First-principles data

PET-OMAD-S (machine-learned potential) predicts that neutral Sn_Bi in BiSnIn2Au2 (R3m, #160) (24-atom simulation cell, with respect to the elemental phases) has a formation energy of -0.24 eV.
DFT-r2SCAN gives P_C in Al2CS (P-4m2, #115) (sublattice concentration 1/8) a lattice constant a of 3.489 Å, a lattice constant c of 5.156 Å, a mean distance from the doped site to its 4 nearest neighbours of 2.315 Å and a change in volume per atom of 3.502 %.
optB86b-vdW gives neutral V_Bi (7-fold site) in graţianite (Bi2MnS4) (28-atom simulation cell, with respect to the elemental phases) (remark: not the ground state; doubtful: it includes the strain energy of another functional's geometry) a formation energy of 1.82 eV.
DFT-r2SCAN gives In substituting for Sn in Mg4HfSnO8 (F-43m) (1 in 4) a net spin moment of the cell of 1 μB and a largest spin moment on one atom of 0.130 μB.
SevenNet-0 (machine-learned potential) predicts that Ge_Al in AlZn2AgO4 (I-42m, #121) (sublattice concentration 1/4) has a substitution energy of 3.38 eV.
DFT-PBEsol gives the CoZrSi (001) surface (Pnma, #62) (film 17.6 angstroms in thickness) a density of states within about 0.2 eV of the Fermi level of 0.808 states/eV per atom.
rMS-RPBEl gives the Al3Cu2NiY3 (10-10) surface (P-62m, #189) (film 18.0 angstroms in thickness) a computed band gap of 0.00 eV.
DFT-PBEsol gives the Ni2Pt (010) surface (Cmcm, #63) (film 11.0 angstroms in thickness) a magnetic moment of 0.62 μB per atom.
TM predicts that ruthenium monoboride (RuB) (P-6m2, #187) has a density of states within about 0.4 eV of the Fermi level of 0.305 states/eV per atom.
r2SCAN+SOC predicts that the (010) surface of Hf2NbWC4 (C2/m) (6.3 Å film) has a work function of 3.69 eV.
r2SCAN+SOC gives the Ti2CSb (10-10) surface (P63/mmc, #194) (film 5.6 angstroms in thickness) (remark: doubtful: it includes the strain energy of another functional's geometry) a surface energy of 2.19 J/m².
DFT-r2SCAN predicts that Mg substituting for Ge in α-PbO2-type GeO2 (Pbcn) (1 in 8) has a lattice constant a of 4.308 Å, a lattice constant b of 5.421 Å, a lattice constant c of 4.828 Å, a mean distance from the doped site to its 6 nearest neighbours of 2.021 Å and a change in volume per atom of 2.926 %.
DFT-HSE06 gives O_F in ZrFeF6 (Fm-3m, #225) (4.17% O-doped) a density of states within about 0.4 eV of the Fermi level of 0.009 states/eV per atom, a net spin moment of the cell of 17 μB and a largest spin moment on one atom of 4.123 μB.
DFT-HSE06 predicts that the (010) surface of In2GaP2Sb (Imm2) (6.3 Å film) has an electron affinity of 4.14 eV.
DFT-PBEsol gives CuPd7P2 (I4/mmm, #139) an elastic constant C44 of 55.01 GPa, a Poisson's ratio (Hill average) of 0.357, a longitudinal speed of sound in a polycrystal of 5.169 km/s, a transverse speed of sound in a polycrystal of 2.437 km/s and an elastic Debye temperature of 335.2 K.
DFT-HSE06 gives neutral V_Li (site 1 of 2) in IrLi3O4 (P-1, #2) (cell size N_atoms = 32) a computed widest gap near the Fermi level of 0.919 eV, a computed gap between filled and empty levels of 0.000 eV, a net spin moment of the cell of 1 μB and a largest spin moment on one atom of 1.161 μB.